r2SCAN meta-GGA predicts that an O atom (bonded to 2 Ga and 1 Zn; 2.63 Å from the defect) at interstitial H (charge +1; as a hydroxyl; nearest metals Ga at 2.3 Å, Zn at 2.5 Å, Zn at 2.6 Å, Ga at 2.6 Å and Zn at 2.8 Å) in amorphous phase of InGaZnO4 (270 K/ps quench) (remark: such values missed their lab check; a learned potential made the glass; includes a lasting rearrangement of the glass) has a ¹⁷O quadrupole coupling constant (C_Q) of 4.74 MHz and an asymmetry parameter η of the electric field gradient tensor of 0.77.